Q: What does r²SCAN give for HfB2 (hafnium boride) (P6/mmm, #191) (AlB2-type, uniaxial tension along [10-10], other stress components relaxed)?
A: The Young's modulus E in the linear elastic regime is 586 GPa.

Q: What does r²SCAN give for Nb (Im-3m, #229) (under [111] uniaxial tensile stress)?
A: The Young's modulus E in the linear elastic regime is 32 GPa.

Task: estimate the r²SCAN result for CoAl (Pm-3m) (in tension along [211], other stresses relaxed).
Answer: Young's modulus E in the linear elastic regime 355 GPa